First-principles data

the tin germanide Sn7Ge (space group Cm, no. 8) (2 GPa) was studied in DFT-r2SCAN, where its D(E) averaged from about 0.2 eV below to about 0.2 eV above E_F equals 0.045 states/eV per atom.
the potassium calcium titanium sulfide K2CaTiS4 (space group P2/m, no. 10) was studied in DFT-PBEsol, where its direction-averaged hole mass m_h (harmonic mean) equals 0.441 m_0, its shear modulus (VRH average) equals 29.56 GPa, its Young's modulus (Voigt–Reuss–Hill average) equals 73.29 GPa, its ν (Hill average) equals 0.240 and its longitudinal acoustic velocity (polycrystalline average) equals 5.679 km s⁻¹.
Within DFT-HSE06, the magnesium scandium hafnium oxide MgSc2HfO6 (space group R-3, no. 148) is found to have a calculated E_g of 6.4 eV.
Sm2O2S (space group P-3m1) was studied in DFT-r2SCAN, where its maximum spin magnetic moment on a single atom equals 4.861 μB.
the potassium gold silicide KAuSi2 (space group P4/mmm, no. 123) was studied in DFT-HSE06, where its electron band mass equals 0.41 m_0.
Within PET-OMAD-S (machine-learned potential), akimotoite (MgSiO3) (space group R-3, no. 148) (+3% uniaxial strain parallel to [0001]) is found to have a strain-induced change in total energy of 7.819 meV per atom and a uniaxial stress (tension positive) of 9.266 GPa.
Within r²SCAN+D3(BJ), ZnN2F2 (space group C2/m, no. 12) (remark: without LO-TO splitting) is found to have a maximum zone-center phonon frequency (no LO-TO splitting) of 2422 1/cm.
intermetallic Ag2Rh5 (space group I4/mmm, no. 139) (+3% uniaxial strain parallel to [001]) was studied in r²SCAN-L, where its calculated E_g equals 0.0 eV.
Rb2SnF2Cl4 (space group C2/m) was studied in DFT-r2SCAN (remark: doubtful: two programs disagree under PBEsol; without LO-TO splitting), where its maximum zone-center phonon frequency (no LO-TO splitting) equals 536 1/cm.
Within DFT-PBEsol, Pb3SnS2Se2 (space group Cmmm) (at 2 GPa) is found to have a lowest zone-center optical phonon frequency (negative if imaginary) of -41.95 1/cm.
Within DFT (LDA), the cadmium arsenide CdAs2 (space group I4_122, no. 98) (-4.5% isotropic strain within the (110) plane) is found to have a volume per atom of 23 Å^3/atom.
Within optB88-vdW, In2GaAlP3Sb (space group Cm) (-1% biaxial strain in the (001) plane) is found to have a strain-induced change in total energy of 1.271 meV per atom and an average of the two in-plane principal stresses (tension taken as positive) of -0.931 GPa.
the rubidium gallium fluoride Rb2GaF5 (space group P4/mmm, no. 123) (constrained to the K2GaF5 lattice) was studied in DFT-HSE06, where its calculated lowest direct bandgap equals 8.188 eV.
intermetallic V2AlZn2 (space group P1, no. 1) was studied in DFT-PBEsol, where its mass density equals 6.266 g cm⁻³, its mean nearest-neighbour (NN) spacing equals 2.518 angstrom, its average distance from Al to its 12 nearest neighbors equals 2.739 angstrom and its average distance from Zn to its 12 nearest neighbors equals 2.730 angstrom.
Within optB88-vdW, AlGaO2Cl2 (space group Pmm2, no. 25) (remark: doubtful) is found to have a direction-averaged hole mass m_h (harmonic mean) of 2.009 m_0.
Sn2Si3Ge3 (space group Cm, no. 8) was studied in DFT-r2SCAN (remark: doubtful), where its electron band mass equals 0.23 m_0.